DFT results

compound	symmetry	system	functional	remark	result
SnHg3Se4	I-42m, tetragonal	-1% axial strain in the [100] direction	MACE-MPA-0 (machine-learned potential)	-	energy difference ΔE with respect to the unstrained lattice 0.084 meV/atom; σ (uniaxial, tension positive) -0.086 GPa
MgPbSn2Se4	P2/m, monoclinic	[100]–[010] shear strain: +5.4%	MACE-MPA-0 (machine-learned potential)	-	energy difference ΔE with respect to the unstrained lattice 5.042 meV/atom; σ_shear 1.111 GPa
Ca2Nb2O7	C2/m, monoclinic	biaxially strained by +2% in the (001) plane, cell otherwise fixed	MACE-MPA-0 (machine-learned potential)	-	energy difference ΔE with respect to the unstrained lattice 6.546 meV/atom; average in-plane stress (σxx + σyy)/2 (tensile > 0) 2.986 GPa
K3AsP2	C2/c	+1.6% uniaxial strain along [100]	DFT-LDA	-	energy difference ΔE with respect to the unstrained lattice -0.060 meV/atom; σ (uniaxial, tension positive) 0.082 GPa
CoCuInSb	P2/m, monoclinic	-0.8% axial strain in the [010] direction	MACE-MPA-0 (machine-learned potential)	-	energy difference ΔE with respect to the unstrained lattice 0.236 meV/atom; σ (uniaxial, tension positive) -0.537 GPa
double perovskite Ba2FeMoO6	-	under biaxial strain of -2.4% in the (110) plane	r2SCAN meta-GGA	doubtful	energy difference ΔE with respect to the unstrained lattice 16.23 meV/atom
TiCu2Al	Fm-3m	+2.4% biaxial strain in the (111) plane	MACE-MPA-0 (machine-learned potential)	-	energy difference ΔE with respect to the unstrained lattice 15.21 meV/atom; average in-plane stress (σxx + σyy)/2 (tensile > 0) 7.067 GPa
Rh2Pd2SbAs	P4mm	+2% uniaxial strain along [110]	MACE-MPA-0 (machine-learned potential)	-	energy difference ΔE with respect to the unstrained lattice 2.466 meV/atom; σ (uniaxial, tension positive) 2.244 GPa